Calculated properties

1. H on ethylbenzene-precovered Mo(321) (1.8 molecules nm⁻²), 1.67 nm² cell, PhEt: ethylbenzene: RPBE//rev-vdW-DF2 (remark: the same calculation in rev-vdW-DF2 missed its lab check on clean surfaces; the clean surface's cell may differ in width) change in E_ads with respect to the pristine surface (positive = less strongly bound) 0.32 eV
2. CH2 adsorbed on Rh(111) precovered with 1.9 (Cp) per nm², 1.57 nm² cell: rev-vdW-DF2 (remark: this method missed its lab check on clean surfaces; the clean surface's cell may differ in width) change in E_ads with respect to the pristine surface (positive = less strongly bound) 0.10 eV
3. CH2OH adsorbed on CH2CHCH2-precovered Ir(211) with 1.8 CH2CHCH2 per nm², 1.09 nm² surface supercell: RPBE//rev-vdW-DF2 (remark: the same calculation in rev-vdW-DF2 missed its lab check on clean surfaces; an adsorbed state may be short-lived) change in E_ads with respect to the pristine surface (positive = less strongly bound) 0.29 eV
4. Ni(iPr-dad)2 adsorbed on Ni/Si-terminated NiSi(111) precovered with 2.6 Si per nm², 1.54 nm² cell, iPr-dad: 1,4-diisopropyl-1,4-diazabutadiene: optB88-vdW//rev-vdW-DF2 (remark: the same calculation in rev-vdW-DF2 missed its lab check on clean surfaces; it binds differently on the clean surface) change in E_ads with respect to the pristine surface (positive = less strongly bound) -0.02 eV
5. AlCl3 adsorbed on Al/Ni-terminated NiAl(110) precovered with 8.5 CO per nm², 0.94 nm² cell: RPBE//rev-vdW-DF2 (remark: the same calculation in rev-vdW-DF2 missed its lab check on clean surfaces; it binds differently on the clean surface) change in E_ads with respect to the pristine surface (positive = less strongly bound) 1.95 eV